DFT results

Compound & Symmetry & System & Functional & Remark & Result \\
\hline
BeGeN$_{2}$ & P$\bar{4}$m2, no. 115 & - & r2SCAN & - & magnetization M 0.00 μ_B/atom \\
(201)-oriented AlMoSi surface & C2, no. 5 & - & r2SCAN & - & specific surface energy 2.12 J/m² \\
AuRuTa$_{2}$ & Fm$\bar{3}$m, no. 225 & - & r2SCAN & - & crystal density 16.25 g/cm3; energy above the lowest-energy combination of other phases 375 meV/atom; cohesion energy 6.32 eV per atom; density of states at the Fermi level 0.85 per eV per atom \\
InCs$_{2}$Br$_{5}$ & P4/mmm, no. 123 & - & r²SCAN+rVV10 & - & magnetization M 0.00 μ_B/atom \\
Mg$_{3}$AsP & P3m1, no. 156 & - & r²SCAN+rVV10 & - & magnetization M 0.00 μ_B/atom \\
ZrC$_{8}$ & P6/mmm, no. 191 & - & r2SCAN & - & incompressibility 216 GPa \\
ErCl$_{2}$ (erbium dichloride) & F$\bar{4}$3m, no. 216 & - & r²SCAN+D4 & - & formation energy from the elements -2.30 eV per atom \\
MgCaS$_{2}$ & R$\bar{3}$m, no. 166 & - & r2SCAN & - & magnetization M 0.00 μ_B/atom \\
MgBiSbO$_{6}$ & P4$_{2}$nm, no. 102 & - & r²SCAN+rVV10 & - & incompressibility 167 GPa \\
Ba2CoMoO6 & Fm-3m & - & r²SCAN+U & - & crystal density 6.56 g/cm3; energy above the lowest-energy combination of other phases -36 meV/atom \\
Cu$_{4}$Ba$_{3}$Si$_{2}$ & Cmmm, no. 65 & compare: mixture & LDA against the same mixture relaxed again & - & E(compound) − E(competing-phase mixture) in DFT-LDA 132 meV/atom \\
(10$\bar{1}$3)-oriented SnNaP surface & P6$_{3}$mc, no. 186 & - & r²SCAN+rVV10 & may be polar & specific surface energy 0.75 J/m² \\
Mg$_{3}$Cs$_{4}$H$_{10}$ & I4/mmm, no. 139 & - & r²SCAN+rVV10 & - & incompressibility 27 GPa \\
CuTiO$_{3}$ (copper titanate) & P$\bar{1}$, no. 2 & - & r²SCAN+U & - & crystal density 5.01 g/cm3; energy above the lowest-energy combination of other phases 55 meV/atom \\
GaAsO3 & P-1 & - & r²SCAN+rVV10 & - & atomic volume 15.1 Å^3/atom \\
(112)-oriented PtThSi surface & I4$_{1}$md, no. 109 & - & r2SCAN & - & r2SCAN energy change on adsorption of CH$_{4}$ without dissociation -0.21 eV \\